{"formula": "porous organosilicate glass (SiCOH) with a CH3:Si ratio of 2:3 (Si₂₇C₁₈O₄₅H₅₄ model)", "case": "one CO molecule, at one cell's bottleneck, centred 3.03 Å from the nearest atom of the undisturbed glass, closest contact O to H 2.97 Å", "xc": "r2SCAN+rVV10", "remark": "not checked against measurements; the glass is a bond-switching model; the gas only turns or shifts at the saddle; the top is approximate, as no saddle converged", "gas permeation barrier, taken as the maximum insertion energy along the easiest path through the glass with respect to the free gas [eV]": -0.12, "diffusion activation energy E_D (maximum along the most favourable pathway through the glass, measured from the most stable site) [eV]": 0.08, "zero-point energy correction to the permeation barrier [eV]": 0.01}